DFT results

We ran r2SCAN on ZrRhPtIn [I-4m2] and found that its spectral reflectance R(λ) at 450 nm is 50 %, its spectral reflectance R(λ) at 550 nm is 56 %, its spectral reflectance R(λ) at 633 nm is 53 % and its spectral reflectance R(λ) at 650 nm is 53 %. We ran r2SCAN on AlCo₃Ga₂ [P4/mmm, no. 123] and found that its spectral reflectance R(λ) at 450 nm is 42 %, its spectral reflectance R(λ) at 550 nm is 47 %, its spectral reflectance R(λ) at 633 nm is 50 % and its spectral reflectance R(λ) at 650 nm is 50 %. When SrCaPdSi3 [Fmmm] is calculated with r2SCAN, the spectral reflectance R(λ) at 450 nm is 36 %, the spectral reflectance R(λ) at 550 nm is 38 %, the spectral reflectance R(λ) at 633 nm is 41 % and the spectral reflectance R(λ) at 650 nm is 40 %. We ran r2SCAN on Sc₅Si₃ [P6₃/mcm, no. 193] and found that its spectral reflectance R(λ) at 450 nm is 47 %, its spectral reflectance R(λ) at 550 nm is 54 %, its spectral reflectance R(λ) at 633 nm is 51 % and its spectral reflectance R(λ) at 650 nm is 51 %. We ran r2SCAN on Ni2RhGa3 [P4/mmm] and found that its spectral reflectance R(λ) at 450 nm is 42 %, its spectral reflectance R(λ) at 550 nm is 47 %, its spectral reflectance R(λ) at 633 nm is 47 % and its spectral reflectance R(λ) at 650 nm is 47 %. When CuGa₃Ta₂ [P6₃/mmc, no. 194] is calculated with r2SCAN, the spectral reflectance R(λ) at 450 nm is 49 %, the spectral reflectance R(λ) at 550 nm is 52 %, the spectral reflectance R(λ) at 633 nm is 50 % and the spectral reflectance R(λ) at 650 nm is 50 %. We ran r2SCAN on Cu₂Pt₂Ta [C2/m, no. 12] and found that its spectral reflectance R(λ) at 450 nm is 53 %, its spectral reflectance R(λ) at 550 nm is 54 %, its spectral reflectance R(λ) at 633 nm is 55 % and its spectral reflectance R(λ) at 650 nm is 55 %. We ran r2SCAN on CaIrSi3 [I4mm] and found that its spectral reflectance R(λ) at 450 nm is 51 %, its spectral reflectance R(λ) at 550 nm is 55 %, its spectral reflectance R(λ) at 633 nm is 60 % and its spectral reflectance R(λ) at 650 nm is 61 %. We ran r2SCAN on Ga₄SrZn₆ [P6̄m2, no. 187] and found that its spectral reflectance R(λ) at 450 nm is 76 %, its spectral reflectance R(λ) at 550 nm is 74 %, its spectral reflectance R(λ) at 633 nm is 73 % and its spectral reflectance R(λ) at 650 nm is 74 %. When CHgTh₃ [Pm3̄m, no. 221] is calculated with r2SCAN, the spectral reflectance R(λ) at 450 nm is 59 %, the spectral reflectance R(λ) at 550 nm is 63 %, the spectral reflectance R(λ) at 633 nm is 61 % and the spectral reflectance R(λ) at 650 nm is 61 %. When BSn₃Ti₅ [P6₃/mcm, no. 193] is calculated with r2SCAN, the spectral reflectance R(λ) at 450 nm is 46 %, the spectral reflectance R(λ) at 550 nm is 50 %, the spectral reflectance R(λ) at 633 nm is 55 % and the spectral reflectance R(λ) at 650 nm is 56 %. When MgTiZnIn [Pmmm] is calculated with r2SCAN, the spectral reflectance R(λ) at 450 nm is 44 %, the spectral reflectance R(λ) at 550 nm is 51 %, the spectral reflectance R(λ) at 633 nm is 54 % and the spectral reflectance R(λ) at 650 nm is 54 %.